NiCu5(100) surface (space group #12), film 18.4 angstroms in thickness / DFT-PBEsol / work function Φ 4.97 eV
RhCuAl2 (space group C2/m), (010) surface, 5.7 Å film / DFT-PBEsol / work function Φ 4.32 eV
NaHg2 (space group P6/mmm), (10-10) surface, 4.5 Å film / DFT (LDA) / work function Φ 3.76 eV
NbMn(10-10) surface (space group #166), film 3.4 angstroms in thickness / DFT-PBE (remark: doubtful) / work function Φ 4.31 eV
CrB-type CaSi (space group Cmcm), (100) surface, 13.5 Å film / rVV10 / work function Φ 3.67 eV
Re3Ir(100) surface (space group #139), film 5.8 angstroms in thickness / r²SCAN+rVV10 / work function Φ 5.09 eV
HfTiNbN3(110) surface (space group #107), film 4.4 angstroms in thickness / DFT-PBE / work function Φ 2.74 eV
Hf6Al2CN (space group C2/m), (110) surface, 12.7 Å film / DFT (r2SCAN) / work function Φ 3.40 eV